First-principles data

HSE06 run on O vacancy with 2 H atoms added near the interface between orthorhombic Hf0.5Zr0.5O2(100) and amorphous SiO2, 1.8 Å into the orthorhombic Hf0.5Zr0.5O2 from interface 1 (remark: one site in one model; this method missed its lab check) finished: (0/-1) charge transition level above the VBM of orthorhombic Hf0.5Zr0.5O2 = 5.13 eV, (0/-2) charge transition level above the VBM of orthorhombic Hf0.5Zr0.5O2 = 5.13 eV, (-1/-2) charge transition level above the VBM of orthorhombic Hf0.5Zr0.5O2 = 5.13 eV